Calculated properties

r²SCAN+rVV10 predicts that Sb16Te3 (0001) (space group No. 166) has a surface energy of 0.22 J m-2.
derived from r²SCAN and from the RPA on formation and cohesion (on r²SCAN's orbitals) gives Ba2InGaO5 (space group No. 74) a ΔEf(RPA) − ΔEf(DFT) of -0.047 eV atom⁻¹.
r²SCAN gives Sr3Ir2O7 (space group No. 13) a mass per unit volume of 7.94 g/cm³, a ΔE vs. competing phases of 31 meV atom⁻¹ and a cohesion energy of 5.32 eV atom⁻¹.
HSE predicts that AgVCl5 (space group No. 15) has a volume per atom of 39.7 Å³ per atom.
r²SCAN gives La3Al5O12 (space group Ia-3d) a r2SCAN-calculated ε_inf of 3.56.
r²SCAN+rVV10 gives RuO3 (ruthenium trioxide) (space group No. 182) a magnetization M of 0.00 μ_B/atom.
r²SCAN gives Ba4Nb4O11 (space group No. 123) a ΔHf of -2.94 eV atom⁻¹.
r²SCAN gives ScFeCo2 (space group No. 166) a mass per unit volume of 6.68 g/cm³, a ΔE vs. competing phases of 41 meV atom⁻¹, a cohesion energy of 4.76 eV atom⁻¹ and a total DOS at the Fermi energy of 0.66 per eV per atom.